Computed values

Task: estimate the HSE06-D3(BJ)//r2SCAN+rVV10 result for the etch step (*O)2Si(OH)2 + H2O(g) + NH3(g) → (*O)Si(OH)3 + *OH + NH3(g) (H2O breaking the Si-O back bond, with NH3 as the proton's relay) on α-quartz SiO2(0001) with 9.7 geminal silanols per nm² (1.44 nm² cell).
Answer: calculated pre-reaction bandgap of the thin slab with surface states 7.64 eV, energy of the highest occupied state of the initial slab, referenced to vacuum -9.30 eV, E_LUMO (slab, before reaction, vs. vacuum) -1.66 eV, calculated E_g (thin slab with surface states, after the step, any gaseous product desorbed) 7.53 eV, vacuum-referenced energy of the slab's highest occupied state after reaction and desorption of any volatile product -9.03 eV and lowest unoccupied energy level of the slab relative to vacuum after the reaction step and removal of any gaseous product -1.50 eV

Task: estimate the HSE06-D3(BJ)//r2SCAN+rVV10 result for the etch step (*Si)3Si(CH3) + H2O(g) + H2O(g) → (*Si)2Si(CH3)(OH) + *SiH + H2O(g) (H2O breaking the Si-Si back bond, with a second H2O as the proton's relay) on Si(111) surface with each topmost Si atom capped by a single CH3 (1.15 nm² cell) (remark: its k-points omit Γ, so the gap may be too wide).
Answer: calculated pre-reaction bandgap of the thin slab with surface states 1.81 eV, energy of the highest occupied state of the initial slab, referenced to vacuum -4.37 eV, E_LUMO (slab, before reaction, vs. vacuum) -2.56 eV, calculated E_g (thin slab with surface states, after the step, any gaseous product desorbed) 1.88 eV, vacuum-referenced energy of the slab's highest occupied state after reaction and desorption of any volatile product -4.60 eV and lowest unoccupied energy level of the slab relative to vacuum after the reaction step and removal of any gaseous product -2.72 eV

Q: What does r2SCAN+rVV10 give for the etch step (*N)2SiF2 + HCl(g) → (*N)SiClF2 + *NH (HCl breaking the Si-N back bond; once the site has reacted with 1 HF) on amorphous Si3N4 with surface concentrations [F] = 4.3 nm⁻² and [NH] = 4.3 nm⁻² (at the Si that starts bonded to F at 1.58, F at 1.58, N at 1.72 and N at 1.74 Å, whose 1.72 Å bond breaks, 1.16 nm² cell) (remark: one patch of a glass that a learned potential made; one site of one small amorphous model; the surface is metastable, as it has a lower form)?
A: The calculated pre-reaction bandgap of the thin slab with surface states is 4.18 eV.